We ran a collision-limit estimate on CCSD(T)//PBE0-D3(BJ) on the gas-phase reaction WCl5(OiPr) → WCl4(OiPr) + Cl (remark: not checked against measurements) and found that its log10 of an upper bound on the high-pressure rate constant in s⁻¹ (200 °C) is -6.7, its log10 of an upper bound on the high-pressure rate constant in s⁻¹ (300 °C) is -2.6 and its log10 of an upper bound on the high-pressure rate constant in s⁻¹ (400 °C) is 0.3. When antipolar orthorhombic (Pbca) ZrO2 with Sc on 12.5% of the cation sites and Nb on 12.5% of the cation sites (stress-free, one quasi-random Zr24Sc4Nb4O64 cell) is calculated with r²SCAN+rVV10, the effective coordination number of O is 3.4 and the mean bond length of O is 2.128 Å.